DFT results

Task: estimate the r²SCAN result for the (110) surface of AcB2P2O2N5 [Pmn21].
Answer: ionization potential 4.72 eV